DFT results

r²SCAN ΔSCF predicts that a Ta atom (bonded to 5 N at 2.22 to 2.28 Å; 1.8 Å from the defect's centre; 4.4 Å into the electrode from the electrode's outer plane) at an N vacancy (4.4 Å into the electrode from the electrode's outer plane) in a stack of TaN(001)/a-Al2O3/TaN(001) MIM structure with 4.8 added oxygen atoms per nm² (remark: atoms' shifts narrowly missed their lab check; one small model of the interface; the stack has a lower, rebuilt form) has a difference of the Ta 4f binding energy from that of gaseous TaF5 (the solid's counted from the Fermi level, and the gas's from the vacuum level) of -12.09 eV and a core-level Ta 4f binding-energy shift (relative to the mean line inside the electrode without the defect) of -0.35 eV.
HSE06 gives Cu at an interstitial site (Cu_i) in LiNbO3-type lithium tantalate (remark: a lower state may be missing; the guest may have taken a host atom's site; this method missed its lab check on levels) an emission width at 300 K (hole capture at charge +1) of 0.71 eV.
PBEsol ΔSCF on r²SCAN+rVV10 geometries gives a surface O atom (bonded to 2 La, and to Ti of the adsorbate; level with the adsorbate-free surface's top heavy atom; one of 2 alike) beside the adsorbed product of the step O-H* + O-Ti(NMe2)3* → (O)2Ti(NMe2)2* + HNMe2 (earlier: Ti(NMe2)4 binds at O-H and loses NMe2 as HNMe2) on La2O3(0001) (hexagonal, hydroxylated, 10.0 OH/nm²) (coverage 0.83 per nm²) (remark: its lab check passed, but had no case like this; one of several forms of this termination; the surface is metastable, as it has a lower form; the product may have lower forms; a little less sure, as it converged slowly) a core-level O 1s binding energy (from the vacuum level of the adsorbate-free surface, calibrated to one measured line) of 533.27 eV.
RPBE//rev-vdW-DF2 gives the reaction Sc(Me-amd)2* → Sc(CH3NC(CH3)NCH2)(Me-amd)* + H* on Sc/Si-terminated ScSi(010) (axes c < a < b) (Me-amd: N,N'-dimethylacetamidinate) an activation barrier from the adsorbed reactant of 1.08 eV.
r2SCAN predicts that Ti_Ru substitutional defect at the coincidence-site interface of RuAl(110) and cubic (3C) SiC(111) with Si termination (one solute atom per 1.64 nm², matched at 13:20 surface cells, rotated by 16.1°, SiC strained by 0.8% and -1.3%) (remark: not checked against measurements; an idealized interface, with no sites tried inside the SiC; the host has moments that may be an artifact; includes a transfer of charge that parted faces wouldn't have) has a free-surface segregation energy from a substitutional site in bulk RuAl (negative if bound) (solute on the SiC fracture surface) of 0.41 eV.
BEEF-vdW on rev-vdW-DF2 geometries gives an ordered monolayer of the carboxylic acid C8H8O2 (R-COOH → RCOO* + H*, R = benzyl, H* on a surface anion) on clean rutile TiO2(110) (2.61 molecules per nm², 1 per cell) (remark: this kind of calculation missed its lab check; sensitive to the slab's thickness; such changes were mostly too negative) a change in work function on coating (the step in the vacuum level, with no band bending) of -1.67 eV.
r²SCAN on HSE06 geometries predicts that O-site Br (Br_O) in beta-gallium oxide (charge +2, spin 1/2, on the O site with 3 Ga at a mean 1.91 Å, about C1 symmetry, nucleus: Ga with 5 O at 1.90 to 2.07 Å and 1 Br at 2.49 Å, 3.83 Å from the atom with the most spin) (remark: this charge is never the stable one) has a quadrupole coupling eQVzz/h of ⁶⁹Ga of -9.13 MHz and a net spin on the atom (in its Voronoi cell) of -0.001 electrons.
r2SCAN gives Y-site Sc (Sc_Y) in C-type yttrium oxide (on the Y site with 6 O neighbours at a mean 2.28 Å, net spin 0 μB at charge 0 and 1 μB at charge -1) (remark: such values missed their lab check) a relaxation energy (charge 0, from the geometry of charge -1) of 1.27 eV, a Huang Rhys factor (charge 0, from the geometry of charge -1) of 34, an effective phonon energy (charge 0, along the 0/-1 configuration coordinate) of 33 meV and an effective phonon energy (charge -1, along the 0/-1 configuration coordinate) of 31 meV.
r2SCAN gives a Zn atom (bonded to 4 O; 3.41 Å from the defect) at interstitial H (charge -1; as H on metal; nearest metals Zn at 1.6 Å, Zn at 1.8 Å, Zn at 2.7 Å, Zn at 3.0 Å and Ga at 3.1 Å) in amorphous multicomponent oxide with In, Ga and Zn cations in a mole ratio of 1:1:4 (remark: such values missed their lab check; a learned potential made the glass; usually not the lowest form at this charge) a quadrupole coupling C_Q of ⁶⁷Zn of -22.1 MHz and a field-gradient asymmetry η of 0.80.
DD-PBE0 on HSE06 geometries gives Al-site Mo (Mo_Al) in α-alumina (charge 0, spin 3/2, about C3 symmetry) a net spin on all the Al atoms of 0.05 electrons, a net spin on all the Mo atoms of 2.40 electrons and a net spin on all the O atoms of 0.55 electrons.
LAK on r²SCAN geometries gives a Ga atom (bonded to 4 O; 2.55 Å from the defect) at interstitial H (charge -1; as H on metal; nearest metals Ga at 1.6 Å, Ga at 2.5 Å, Ga at 2.9 Å, Ga at 3.0 Å and Ga at 3.2 Å) in amorphous Ga-Zn oxide (Ga:Zn = 2:1) (remark: such values missed their lab check; a learned potential made the glass; usually not the lowest form at this charge) a quadrupole coupling C_Q of ⁷¹Ga of -17.7 MHz.
r²SCAN+rVV10//rev-vdW-DF2 gives Ni(iPr-dad)2 adsorbed on Al-terminated NiAl(100) (iPr-dad: 1,4-diisopropyl-1,4-diazabutadiene) (remark: the same calculation in rev-vdW-DF2 missed its lab check) an adsorption energy (negative if bound) of -3.55 eV and a formation energy (against Ni(s), CH4(g), NH3(g) and H2(g)) of 14.33 eV.